Computed values

ScPtGa intermetallic in P-6m2, #187 by PET-MAD-S 1.6 (machine-learned potential) => volume 17.2 A^3/atom
CaCdBr2 in R-3m by WC => volume 37.4 A^3/atom
BGa₃Al₄N₈ in P3m1, #156 by DFT (LDA) => volume 10.2 A^3/atom
indium gallium aluminum arsenide In₂Ga₂AlAs₅ in I-4m2, #119 by DFT-HSE06 => calculated Eg^dir 1.065 eV
MgZnPbSnS4 in P2/m, -1.2% uniaxial strain along [010] by DFT-r2SCAN => strain energy 0.658 meV atom⁻¹, uniaxial stress (+ tensile, − compressive) -0.843 GPa
RuAuZn2 in P4/mmm by DFT (LDA) => volume 13.7 A^3/atom
LuNbO4 in I41/amd, at 6 GPa by MGGAC => calculated bandgap 4.65 eV
Fe2PtPd in P4/mmm, +2.4% biaxial strain in the (001) plane by DFT-PBEsol => calculated bandgap 0.00 eV